Computed values

monoclinic ZrO2 (P21/c), Al on Zr's site next to N on O's site, charge +2, on the O site with 3 Zr at 2.05 to 2.16 Å, atom: Zr with 6 O at 2.03 to 2.25 Å and 1 N at 2.45 Å, 2.2 Å from the defect | PBEsol ΔSCF on r2SCAN geometries (remark: such values missed their lab check, which had only other elements) | Zr 3d core-level shift (CLS) referenced to the ideal bulk crystal: 0.25 eV
alpha-quartz SiO2, pair made of Zr replacing Si and the Si vacancy (Zr_Si–V_Si), charge 0, atom: Zr with 6 O at 1.91 to 2.79 Å, part of the defect | r2SCAN ΔSCF (remark: such values missed their lab check, which had only other elements) | Zr 3d BE shift referenced to the zirconium-on-silicon defect with charge 0: 0.45 eV | initial-state contribution to the Zr 3d core-level shift relative to substitutional Zr on the Si site in charge state 0: 0.65 eV | core-hole screening contribution to the Zr 3d binding-energy shift with respect to substitutional Zr_Si with charge 0: -0.20 eV
ZrO2/SiO2 gate stack on Si(001), Zr atom (bonded to 7 O at 2.03 to 2.42 Å; 5.1 Å into the amorphous ZrO2 from the SiO2/ZrO2 interface nearest the channel's lower face) in a stack | HSE06 ΔSCF (remark: atoms' shifts narrowly missed their lab check; one small model of the interface; a final state kept from drawing electrons into an empty level) | Zr 3d binding energy shift relative to the average inside the amorphous ZrO2: 0.00 eV
all-amorphous ZrO2-on-SiO2 stack, Zr atom (bonded to 7 O at 2.03 to 2.23 Å; 6.2 Å into the amorphous ZrO2 from the interface) in a stack | r2SCAN ΔSCF on HSE06 geometries (remark: atoms' shifts narrowly missed their lab check; one small model of the interface) | Zr 3d binding energy shift relative to the average inside the amorphous ZrO2: -0.02 eV
orthorhombic Hf0.5Zr0.5O2(100) film on an amorphous SiO2 substrate, Zr atom (bonded to 6 O at 2.00 to 2.73 Å; 1.8 Å from the defect's centre; 1.3 Å into the orthorhombic Hf0.5Zr0.5O2 from the interface) at an O vacancy (charge 0; 0.4 Å into the orthorhombic Hf0.5Zr0.5O2 from the interface) in a stack | r2SCAN ΔSCF on HSE06 geometries (remark: atoms' shifts narrowly missed their lab check; one small model of the interface; the alloy is an ordered stand-in) | core-level Zr 3d binding-energy shift (relative to the mean line inside the orthorhombic Hf0.5Zr0.5O2 without the defect): -1.67 eV
HfZrO4 (Pc, no. 7), pair made of a native O interstitial and a native O interstitial (O_i–O_i), polar orthorhombic phase, Hf and Zr in alternate (001) planes, charge 0, on the O site with 2 Zr at 2.04 to 2.16 Å and 1 Hf at 2.13 Å, atom: Zr with 8 O at 2.03 to 2.31 Å, 2.1 Å from the defect | r2SCAN ΔSCF (remark: such values missed their lab check, which had only other elements) | Zr 3d core-level shift (CLS) referenced to the ideal bulk crystal: -0.13 eV | initial-state Zr 3d binding-energy shift with respect to the pristine crystal: -0.13 eV | final-state contribution to the Zr 3d core-level shift relative to the perfect crystal: 0.00 eV
all-amorphous ZrO2-on-Al2O3 stack, Zr atom (bonded to 6 O at 2.01 to 2.45 Å; 2.2 Å from the defect's centre; 2.8 Å into the amorphous ZrO2 from the interface) at an O vacancy (charge 0; 1.7 Å into the amorphous ZrO2 from the interface) in a stack | HSE06 ΔSCF (remark: atoms' shifts narrowly missed their lab check; one small model of the interface) | Zr 3d chemical shift relative to the same atom in the absence of the defect: -0.66 eV
monoclinic HfO2 (P21/c), C on O's site next to Zr on Hf's site, charge -2, on the O site with 4 Hf at 2.14 to 2.25 Å, atom: Zr with 6 O at 2.09 to 2.29 Å and 1 C at 2.10 Å, part of the defect | HSE06 ΔSCF on r2SCAN geometries (remark: such values missed their lab check, which had only other elements) | Zr 3d BE shift referenced to the zirconium-on-hafnium defect with charge 0: -1.81 eV
MIM structure with a monoclinic ZrO2(010) dielectric, TiN(001) electrodes and 5.5 × 10¹⁴ cm⁻² of excess O, Zr atom (bonded to 6 O at 2.05 to 2.15 Å; 3.5 Å from the defect's centre; 3.4 Å into the monoclinic ZrO2(010) from the electrode's outer plane) at La on Zr's site (2.8 Å into the monoclinic ZrO2(010) from the electrode's outer plane) in a stack | r2SCAN ΔSCF (remark: atoms' shifts narrowly missed their lab check; one small model of the interface; includes a wider rearrangement of the stack; without the defect, a final state screened by an electron from the metal, up to 1 eV under the poorly screened one; a final state screened by an electron from the metal, up to 1 eV under the poorly screened one) | Zr 3d chemical shift relative to the same atom in the absence of the defect: -0.22 eV